Computed values

The (10-11) face of lanthanum gadolinium oxide (La2GdO3) (P-3m1, No. 164) was studied in r2SCAN meta-GGA, where its γ_surf equals 1.02 J/m². Within r²SCAN+U+rVV10, the (10-1) surface of CrP3O9 (Cc) is found to have a γ_surf of 1.32 J/m². The (111) face of rubidium aluminum oxide (RbAlO2) (Fd-3m, No. 227) was studied in r2SCAN meta-GGA, where its γ_surf equals 1.05 J/m². Within r²SCAN+rVV10, an ordered Mg0.2Zn0.8Te(101) slab (I-4m2, No. 119) is found to have a γ_surf of 0.50 J/m².